Crystal  Space group  Functional  E_f [eV atom⁻¹]
CdCsF6Tl  Imma, #74  r²SCAN  -2.39
Cl3CrIn  Pm-3m, #221  r²SCAN+U  -1.17
C12H12HgN6O8  P-1, #2  r²SCAN+rVV10  -0.26
Mg4RhPtGe2  P-6m2  r²SCAN  -0.58